Computed values

Within PBE0-D3(BJ)//ωB97X-D3(BJ), the gas-phase dissociative electron attachment e⁻ + SbMe2(NEt2) → SbMe(NEt2)⁻ + CH3 (remark: not checked against measurements) is found to have a thermochemical threshold energy at 0 K of 1.47 eV.
An O atom (in ClMoO2; bonded to Mo; accepting an H bond from O) of the adsorbed product of the step O-H* + MoO2Cl2 → O-MoO2Cl* + HCl on hydroxylated anatase TiO2(001) slab with 4.7 terminally bound OH per nm² of surface (adsorbed at an areal density of 0.78/nm²) was studied in PBEsol ΔSCF on r2SCAN+rVV10 geometries (remark: its lab check passed, but had no case like this; the real surface's full reconstruction is left out; the product may have lower forms), where its core-level O 1s binding-energy shift (relative to the substrate's own line) equals 1.05 eV.
A Na(Si) center in 4H-silicon carbide (neutral defect at the silicon k site in 4H, 3 unpaired spins) was studied in PBEsol (partly with r2SCAN force constants) + T-matrix (remark: not checked against measurements; leaves out scattering by the defect's spin or reorientation; the change in the bonds probably reaches beyond the atoms calculated; from a small supercell, whose images affect the defect strongly), where its lowest resonant phonon-scattering frequency (sharp or broad, from the scattering phase shifts) equals 4.9 THz.
the aqueous conversion of [Mn(H3SiO4)(OH)(H2O)4] (octahedral, sextet, ligand bound by 1 O, protonated at O ×3) to [Mn(H3SiO4)(OH)(H2O)2] (tetrahedral, sextet, ligand bound by 1 O, protonated at O ×3) (balanced by liquid water; ligand, in any protonation state: silicate) was studied in LC-ωPBE-D3(BJ)/SMD//B3LYP-D4 with no outer waters (remark: not checked against measurements), where its standard Gibbs energy change at 25 °C equals 2.5 kJ/mol.